Computed values

Within PET-MAD-S 1.6 (machine-learned potential), CsAlTe2 in I4/mcm is found to have an average volume per atom of 37.6 Å^3/atom.
Within DFT (r2SCAN), Ga3Al2N4P in Cm, #8 is found to have an average volume per atom of 12.4 Å^3/atom.
Within DFT (r2SCAN), SmAs2O4Br in P4/mmm, #123 is found to have a net magnetization of 0.62 Bohr magnetons per atom.
Within r2SCAN+rVV10, Na2InPb in F-43m, #216 is found to have an E_form of -0.18 eV atom⁻¹.
Within r2SCANh, KNa2AsS4 in I-42m, #121 is found to have a calculated band gap of 3.11 eV.
Within r2SCAN+rVV10, Ta2VCo2Ni in C2/m, #12 is found to have an E_form of -0.20 eV atom⁻¹.
Within DFT (r2SCAN), HfTiMo6 in Cmmm, #65 is found to have a resistivity ρ at 300 K of 8.6 μΩ·cm.
Within DFT-PBEsol, stannite Cu2HgGeS4 in I-42m (+0.5% biaxial strain in the (110) plane) is found to have a frequency of the lowest Γ-point optical mode (negative values denote imaginary frequencies) of 44.69 cm⁻¹.
Within DFT (LDA), CsAuCl6 in R-3 is found to have a calculated lowest direct band-gap energy E_dir of 1.147 eV.
Within TM, IrRhZnGa in F-43m, #216 (ε_biax = +3% in the (110) plane) is found to have an average volume per atom of 13.9 Å^3/atom.
Within AK13, CsNaLiF3 in I4mm, #107 is found to have a mean clamped-ion dielectric constant of 1.990, a polarization-averaged long-wavelength refractive index of 1.411 and a Δn (n_e − n_o) of -0.009.
Within DFT (r2SCAN), Nb3Ag2 in Fmmm, #69 is found to have a density of states within about 0.4 eV of the Fermi energy of 0.613 states/eV per atom and a highest Γ-point phonon frequency of the simulation cell of 246.0 cm⁻¹.
Within DFT (r2SCAN), Al3GaO6 in Pc, #7 is found to have a lattice constant a of 4.845 Å, a b of 4.978 Å, a unit cell dimension c of 8.585 Å, a mass density of 4.781 g/cm^3, a nearest-neighbor distance averaged over all atoms of 1.872 Å and a β (conventional cell) of 124.2 °.
ZnHfO3 in R-3, #148 was studied in DFT (r2SCAN), where its frequency of the lowest Γ-point optical mode (negative values denote imaginary frequencies) equals 110.0 cm⁻¹, its mean clamped-ion dielectric constant equals 4.328, its polarization-averaged long-wavelength refractive index equals 2.080 and its Δn (n_e − n_o) equals -0.121.
Within DFT-PBEsol, SrInGe in C2/m, #12 is found to have a resistivity ρ at 300 K of 40.6 μΩ·cm.
Within PET-MAD-S 1.6 (machine-learned potential), InCdF3 in Pm-3m, #221 is found to have a polycrystalline longitudinal sound velocity of 4.182 km s⁻¹, a transverse sound velocity v_t of the polycrystalline aggregate of 1.874 km s⁻¹ and a θ_D from the mean sound velocity of 244.6 K.